First-principles data

BaCa2P2 (P-3m1, no. 164)
functional: r2SCAN
formation energy: -1.36 eV atom⁻¹

BaPr3Ni2O8 (Amm2)
functional: r2SCAN+U
formation energy: -2.76 eV atom⁻¹

BaSe3 (P-421m, no. 113)
functional: r2SCAN
formation energy: -1.24 eV atom⁻¹

LiBa2Pd (R3m, no. 160)
functional: r2SCAN+rVV10
formation energy: -0.28 eV atom⁻¹

CeS (Fm-3m)
functional: r2SCAN
formation energy: -2.35 eV atom⁻¹
experimental value: formation enthalpy -459.4 kJ/mol (298 K)

TiCu2P (I41/amd, no. 141)
functional: r2SCAN
formation energy: -0.63 eV atom⁻¹

YFe10Si2 (Immm, no. 71)
functional: r2SCAN
formation energy: -0.19 eV atom⁻¹

Pd3Se4 (Fd-3m, no. 227)
functional: r2SCAN
formation energy: -0.33 eV atom⁻¹